r2SCAN meta-GGA gives Pt8Pb (I4/mmm) a volume of 16.1 A^3/atom.